First-principles data

- NaCa5O6 (space group C2/m): r2SCAN volume 13.8 Å³/atom